Simulation summary

the third transition state in the aqueous cleavage of the Si-N bond of Si(NHSiH3)2F-NHSiH3 (a cluster model of silicon nitride) by water (helped by acetic acid) (3 further explicit waters, etchant at 1 mol/L, associative path; at this point: H transfer) was studied in B3LYP-D4/C-PCM, where its r(Si–N_leaving) equals 1.871 angstrom and its imaginary frequency magnitude equals 700 1/cm. the fourth transition state in the aqueous cleavage of the Si-N bond of Si(NH2)F2-N(SiH3)2 (a cluster model of silicon nitride) by F⁻ with NH4⁺ (3 further explicit waters, etchant at 1 mol/L, its parts already together, associative path; at this point: H transfer) was studied in B3LYP-D4/C-PCM, where its r(Si–N_leaving) equals 1.908 angstrom and its imaginary frequency magnitude equals 1114 1/cm. Within B3LYP-D4/C-PCM, the first transition state in the aqueous cleavage of the Si-N bond of Si(NHSiH3)F2-NHSiH3 (a cluster model of silicon nitride) by H2F3⁻ (3 further explicit waters, etchant at 1 mol/L, associative path; at this point: Si-F forms and H transfer) is found to have a r(Si–N_leaving) of 1.705 angstrom, an imaginary frequency magnitude of 87 1/cm, a length of the forming Si–F bond of 2.783 angstrom and an angle between the incoming and leaving groups at the reaction center of 79 °. Within B3LYP-D4/C-PCM, the second intermediate in the aqueous cleavage of the Si-N bond of Si(OSiH3)2(NH2)-NHSiH3 (a cluster model of silicon oxynitride) by HF2⁻ with NH4⁺ (3 further explicit waters, etchant at 1 mol/L, its parts already together, associative path; at this point: adduct) is found to have a r(Si–N_leaving) of 1.797 angstrom.